Computed values

r²SCAN gives Ta2Be2B2H [P-6m2] a heat of formation of -0.47 eV atom⁻¹. r²SCAN+rVV10 gives NbCo2Zn [Fm-3m, cubic] a largest atomic magnetic moment of 1.35 Bohr magnetons, a net magnetization of 0.00 T, a magnitude of the spin polarisation of the Fermi-level density of states of 0.0 % and an energy change from FM to the most stable non-FM ordering of -90 meV per magnetic atom. r²SCAN predicts that Zr2CuIn8 [P4/mmm, tetragonal] (spin polarisation off) has a V/N of 22.0 Å3/atom. r²SCAN+rVV10 gives Cs2Ag2F5 [P4/mmm] (remark: the magnetic order is undecided) a largest atomic magnetic moment of 0.11 Bohr magnetons, a net magnetization of 0.02 T, a magnitude of the spin polarisation of the Fermi-level density of states of 3 % and an energy change from FM to the most stable non-FM ordering of 2 meV per magnetic atom. r²SCAN gives K2HAsO4 [P21, monoclinic] a V/N of 16.1 Å3/atom. HSE predicts that Mg2NiH4 [Imm2, orthorhombic] has a computed E_g (direct) of 2.81 eV. Experimentally, Mg2NiH4 (low-temperature monoclinic, C2/c) has a band gap of 1.68 eV (powder, resistivity and reflection). r²SCAN predicts that CaIrSb [P-62m, hexagonal] has a heat of formation of -0.69 eV atom⁻¹. r²SCAN predicts that ScCo4Cu [F-43m, cubic] has a largest atomic magnetic moment of 1.80 Bohr magnetons, a net magnetization of 0.91 T, a magnitude of the spin polarisation of the Fermi-level density of states of 68 % and an energy change from FM to the most stable non-FM ordering of 111.3 meV per magnetic atom.